Calculated properties

crystal  symmetry  functional  density of states within about 0.2 eV of the Fermi energy [states/eV per atom]  average Fermi velocity [10⁵ m/s]
Y3C  R-3m  optB88-vdW  1.115  1.880